DFT results

formula  space group  case  functional  calculated minimum direct band gap [eV]
InAl7N5AsP2  Pm, No. 6  +2% uniaxial deformation along [010]  sX-LDA  0.188
CsTlSe  C2/m, No. 12  -  HSE06  2.233